DFT results

We ran DFT (r2SCAN) on Y5Zn4Al [P4/mmm] and found that its interband ε2 at 3 eV is 14 and its interband ε2 at 5 eV is 4.6.
We ran DFT (r2SCAN) on Hf6RuIr5 [P2/m] and found that its interband ε2 at 0.5 eV is 57, its interband ε2 at 0.75 eV is 40, its interband ε2 at 1 eV is 30, its interband ε2 at 1.25 eV is 32, its interband ε2 at 1.5 eV is 26 and its interband ε2 at 2 eV is 21.
When tetragonal AlZn2Ir [I4/mmm] is calculated with DFT (r2SCAN), the interband ε2 at 0.5 eV is 9.0, the interband ε2 at 0.75 eV is 8.4, the interband ε2 at 1 eV is 7.6, the interband ε2 at 1.25 eV is 6.0, the interband ε2 at 1.5 eV is 6.8 and the interband ε2 at 2 eV is 13.
We ran DFT (r2SCAN) on Pd12SiBi3 [P4/mmm] and found that its interband ε2 at 0.5 eV is 45, its interband ε2 at 0.75 eV is 27, its interband ε2 at 1 eV is 26, its interband ε2 at 1.25 eV is 32, its interband ε2 at 1.5 eV is 37 and its interband ε2 at 2 eV is 35.
When Nb2AuAl [I4/mmm] is calculated with DFT (r2SCAN), the interband ε2 at 0.5 eV is 46, the interband ε2 at 0.75 eV is 26, the interband ε2 at 1 eV is 18, the interband ε2 at 1.25 eV is 18, the interband ε2 at 1.5 eV is 21 and the interband ε2 at 2 eV is 25.
When monoclinic AlGa3Ba2 [Cm] is calculated with DFT (r2SCAN), the interband ε2 at 0.5 eV is 29, the interband ε2 at 0.75 eV is 22, the interband ε2 at 1 eV is 18, the interband ε2 at 1.25 eV is 27, the interband ε2 at 1.5 eV is 33 and the interband ε2 at 2 eV is 30.
When Ni3Se4 [R-3m] is calculated with r²SCAN+rVV10, the interband ε2 at 3 eV is 7.1 and the interband ε2 at 5 eV is 6.4.
We ran DFT (r2SCAN) on orthorhombic ZnRuY [Imma] and found that its interband ε2 at 3 eV is 13 and its interband ε2 at 5 eV is 5.9.
When tetragonal Mo2VSi [P4_2/mmc] is calculated with DFT (r2SCAN), the interband ε2 at 0.5 eV is 55, the interband ε2 at 0.75 eV is 47, the interband ε2 at 1 eV is 42, the interband ε2 at 1.25 eV is 38, the interband ε2 at 1.5 eV is 41 and the interband ε2 at 2 eV is 38.
When tetragonal Rh2NbZr3 [P4/mmm] is calculated with DFT (r2SCAN), the interband ε2 at 3 eV is 14 and the interband ε2 at 5 eV is 14.
When tetragonal Bi8Ni3Ca4 [P-4m2] is calculated with r²SCAN+rVV10, the interband ε2 at 3 eV is 4.9 and the interband ε2 at 5 eV is 7.2.
When LaNiPd [P-6m2] is calculated with DFT (r2SCAN), the interband ε2 at 0.5 eV is 35, the interband ε2 at 0.75 eV is 26, the interband ε2 at 1 eV is 27, the interband ε2 at 1.25 eV is 28, the interband ε2 at 1.5 eV is 28 and the interband ε2 at 2 eV is 24.
When Mg2HfPd2 [Cmmm] is calculated with DFT (r2SCAN), the interband ε2 at 3 eV is 9.3 and the interband ε2 at 5 eV is 6.2.
We ran DFT (r2SCAN) on NbRh2Pd [P4/mmm] and found that its interband ε2 at 0.5 eV is 21, its interband ε2 at 0.75 eV is 38, its interband ε2 at 1 eV is 35, its interband ε2 at 1.25 eV is 38, its interband ε2 at 1.5 eV is 43 and its interband ε2 at 2 eV is 42.
We ran DFT (r2SCAN) on monoclinic Ga3Ir2Sc2 [C2/m] and found that its interband ε2 at 0.5 eV is 46, its interband ε2 at 0.75 eV is 34, its interband ε2 at 1 eV is 34, its interband ε2 at 1.25 eV is 25, its interband ε2 at 1.5 eV is 18 and its interband ε2 at 2 eV is 15.
When Sc2Ta [C2/m] is calculated with DFT (r2SCAN), the interband ε2 at 3 eV is 15 and the interband ε2 at 5 eV is 7.3.
When hexagonal Zn3Ag2La [P6/mmm] is calculated with DFT (r2SCAN), the interband ε2 at 3 eV is 6.0 and the interband ε2 at 5 eV is 7.3.
When hexagonal SnAl5Ca2Sr3 [P-6m2] is calculated with DFT (r2SCAN), the interband ε2 at 3 eV is 12 and the interband ε2 at 5 eV is 4.9.
When CaCu4Al2 [I4/mmm] is calculated with DFT (r2SCAN), the interband ε2 at 3 eV is 13 and the interband ε2 at 5 eV is 5.6.
We ran DFT (r2SCAN) on orthorhombic Np2FeN3 [Immm] and found that its interband ε2 at 3 eV is 7.4 and its interband ε2 at 5 eV is 8.4.
When triclinic platinum digermanide (PtGe2) [P-1] is calculated with DFT (r2SCAN), the interband ε2 at 0.5 eV is 35, the interband ε2 at 0.75 eV is 34, the interband ε2 at 1 eV is 33, the interband ε2 at 1.25 eV is 27, the interband ε2 at 1.5 eV is 24 and the interband ε2 at 2 eV is 23.
We ran DFT (r2SCAN) on tetragonal CoMn2Ti3 [P4/mmm] and found that its interband ε2 at 3 eV is 25 and its interband ε2 at 5 eV is 11.
We ran DFT (r2SCAN) on trigonal Cu2EuCaSb2 [P-3m1] and found that its interband ε2 at 0.5 eV is 7.2, its interband ε2 at 0.75 eV is 7.4, its interband ε2 at 1 eV is 4.4, its interband ε2 at 1.25 eV is 2.0, its interband ε2 at 1.5 eV is 2.9 and its interband ε2 at 2 eV is 18.
We ran DFT (r2SCAN) on cubic AlPd2Mg3 [Fd-3m] and found that its interband ε2 at 3 eV is 10 and its interband ε2 at 5 eV is 3.7.